DFT results

formula & space group & functional & remark & result \\
\hline
Er$_2$(SO$_4$)$_3$ & Pbcn & HSE & 4f levels left out & calculated minimum direct energy gap 7.82 eV \\
La$_3$BiO$_4$Se$_3$ & Amm2 & r²SCAN & - & calculated minimum direct energy gap 1.73 eV; bandgap calculated with spin–orbit coupling (SOC) 1.54 eV \\
USbS$_4$ & P2/m & HSE & - & calculated minimum direct energy gap 1.72 eV \\
Mg$_2$ScO$_2$(PO$_4$) & C2/c & r²SCAN & - & calculated minimum direct energy gap 5.35 eV \\
LaCuMg2S4 & Cmcm & HSE & - & calculated minimum direct energy gap 2.47 eV; bandgap calculated with spin–orbit coupling (SOC) 2.03 eV \\
BaAl$_2$P$_2$ & P2$_1$/m & HSE & - & calculated minimum direct energy gap 0.78 eV; bandgap calculated with spin–orbit coupling (SOC) 0.55 eV \\
C$_7$H$_{12}$N$_6$ & P$\bar{1}$ & HSE & - & calculated minimum direct energy gap 3.57 eV; bandgap calculated with spin–orbit coupling (SOC) 3.51 eV \\
SrCrSi4O10 & P4/ncc & HSE & - & calculated minimum direct energy gap 4.33 eV \\
Li3Np2PuSe6 & C2/m & HSE & - & calculated minimum direct energy gap 1.59 eV \\
ZnCrIrO$_6$ & P4$_2$nm & HSE & - & calculated minimum direct energy gap 0.57 eV \\
Na$_2$HfSe$_2$S & C2/m & HSE & - & calculated minimum direct energy gap 2.49 eV; bandgap calculated with spin–orbit coupling (SOC) 2.37 eV; calculated direct band gap with SOC 2.44 eV \\
Sm$_2$SiCl$_2$ & P$\bar{3}$m1 & HSE & 4f levels left out & calculated minimum direct energy gap 0.66 eV \\
Mn4P6ON12 & I-43m & HSE & - & calculated minimum direct energy gap 4.34 eV \\
MgTi3S6 & P-3m1 & HSE & - & calculated minimum direct energy gap 1.00 eV \\
SrLa$_5$F$_{17}$ & Cm & HSE & - & calculated minimum direct energy gap 8.88 eV; bandgap calculated with spin–orbit coupling (SOC) 8.80 eV \\
CsCuTe & C2/m & r2SCAN+rVV10 & - & calculated minimum direct energy gap 1.15 eV; bandgap calculated with spin–orbit coupling (SOC) 1.10 eV \\
Rb$_2$InBr$_3$ & C2/c & HSE & - & calculated minimum direct energy gap 3.74 eV; bandgap calculated with spin–orbit coupling (SOC) 3.67 eV \\
Ca$_2$BiVO$_6$ & Cmc2$_1$ & GW (G0W0 from r2SCAN) & - & calculated minimum direct energy gap 5.21 eV; quasi-particle pole strength at the valence band top 0.78; CBM quasiparticle weight Z 0.76; bandgap calculated with spin–orbit coupling (SOC) 5.12 eV; calculated direct band gap with SOC 5.16 eV \\
LaAg(SO$_4$)$_2$ & P$\bar{3}$m1 & r²SCAN & - & calculated minimum direct energy gap 3.95 eV \\
ordered K$_{0.5}$Na$_{0.5}$InBr$_2$ & P2/m & HSE & - & calculated minimum direct energy gap 3.13 eV; bandgap calculated with spin–orbit coupling (SOC) 2.96 eV \\
Ca$_2$CePaP$_4$ & P2/m & HSE & - & calculated minimum direct energy gap 0.85 eV \\
AgSeO4 & #15 & r²SCAN & - & calculated minimum direct energy gap 1.53 eV \\
Ca$_2$MgBi$_2$ & Cmc2$_1$ & HSE & - & calculated minimum direct energy gap 1.02 eV; bandgap calculated with spin–orbit coupling (SOC) 0.20 eV; calculated direct band gap with SOC 0.51 eV \\
CsAl(SeO$_4$)$_2$ & C2/m & r²SCAN & - & calculated minimum direct energy gap 4.38 eV \\
RbNaSeO4 & P63 & HSE & - & calculated minimum direct energy gap 5.83 eV; bandgap calculated with spin–orbit coupling (SOC) 5.76 eV \\
Hf$_2$ZrN$_4$ & Cmcm & GW (G0W0 from HSE06) & - & calculated minimum direct energy gap 1.16 eV; quasi-particle pole strength at the valence band top 0.78; CBM quasiparticle weight Z 0.81; bandgap calculated with spin–orbit coupling (SOC) 0.90 eV; calculated direct band gap with SOC 1.16 eV \\
BaSr$_2$RuO$_6$ & P2$_1$/c & HSE & - & calculated minimum direct energy gap 1.30 eV \\
SnV$_3$O$_8$ & P1 & HSE & - & calculated minimum direct energy gap 2.37 eV; bandgap calculated with spin–orbit coupling (SOC) 2.25 eV \\
Li$_2$Mg$_2$Si$_4$O$_{11}$ & P$\bar{1}$ & HSE & - & calculated minimum direct energy gap 7.00 eV; bandgap calculated with spin–orbit coupling (SOC) 6.96 eV \\
Cs$_4$Cd$_2$PbGe & Amm2 & r²SCAN & - & calculated minimum direct energy gap 0.42 eV; bandgap calculated with spin–orbit coupling (SOC) 0.40 eV \\
Ca$_4$SiN$_4$ & P$\bar{1}$ & HSE & - & calculated minimum direct energy gap 2.77 eV; bandgap calculated with spin–orbit coupling (SOC) 2.69 eV \\
Sr$_3$GaP$_3$ & Cmce & HSE & - & calculated minimum direct energy gap 1.38 eV; bandgap calculated with spin–orbit coupling (SOC) 1.37 eV \\